[r²SCAN+rVV10] bare tungsten(110), bis(tert-butylimido)bis(dimethylamido)molybdenum adsorbed on a full inhibitor layer of butanal (bound by butanal → C4H7O* + ½ H2; 4.0 per nm²), less one molecule per cell,, 1.48 nm² supercell: shortest distance from the molecule's H to the surface's W = 2.32 Å, height of the precursor's Mo above the undisturbed layer's top heavy atom = 1.5 Å, net Bader charge of the adsorbed molecule = 0.05 e